Computed values

Within r²SCAN, a Ga atom (neighbours O at 1.84, 1.90, 1.91, 1.97 and 2.15 Å; nearest metal Zn at 2.93 Å) in InGaZnO₄ quenched into the amorphous state at 270 K ps⁻¹ (pristine, quenched model 3) (remark: not checked against measurements; a learned potential made the glass) is found to have a Ga 1s BE shift (initial state only) vs. mean Ga BE of the defect-free film of -0.15 eV.